germanium-I was studied in hybrid DFT (HSE06), where its calculated smallest direct gap equals 0.790 eV.